DFT results

According to HSE06, yttrium scandium gold germanide (YScAu2Ge2) (No. 156) (biaxial ε∥ = +0.8%, (0001) plane) has a calculated band gap of 0.00 eV.
According to PBEsol, strontium gallium oxide (SrGa4O7) (No. 15) (+1.5% [010] uniaxial strain, lateral dimensions fixed) (remark: without LO-TO splitting) has a highest zone-center phonon frequency of 788 cm⁻¹.
According to TASK, cadmium zinc indium oxide (CdZnIn4O8) (No. 160) has a mean electron effective mass of 0.24 electron masses.
At the r2SCAN level, Ag4Cd intermetallic (No. 71) (at the lattice parameters of Ag4Zn) shows a mean distance to the nearest neighbour of 2.851 Å and a mean distance from the Cd site to its 12 nearest neighbours of 2.878 Å.